Calculated properties

BaSn(AsO4)2 [C2/m] was studied in r2SCAN, where its α_e equals 3.47, its E_b (electron polaron) equals 135 meV, its electron effective mass including polaronic renormalisation equals 1.0 m_e, its Fröhlich coupling constant α for holes equals 8.26 and its average LO phonon energy equals 37 meV.
Within r2SCAN, silver palladium fluoride (AgPdF3) [P21/m] is found to have an α_e of 2.67, an E_b (electron polaron) of 74 meV, an electron effective mass including polaronic renormalisation of 3.3 m_e, a Fröhlich coupling constant α for holes of 3.21, a hole-polaron binding energy E_b of 92 meV and an average LO phonon energy of 28 meV.
Within r2SCAN+rVV10 and r2SCAN, orthorhombic CsAgCl2 is found to have an α_e of 3.02, an E_b (electron polaron) of 61 meV, an electron effective mass including polaronic renormalisation of 0.76 m_e, a Fröhlich coupling constant α for holes of 7.22 and an average LO phonon energy of 19 meV.
1T-SnSe2 [P-3m1] was studied in r2SCAN+rVV10 and r2SCAN, where its α_e equals 0.621, its E_b (electron polaron) equals 16 meV, its electron effective mass including polaronic renormalisation equals 0.38 m_e and its average LO phonon energy equals 25 meV.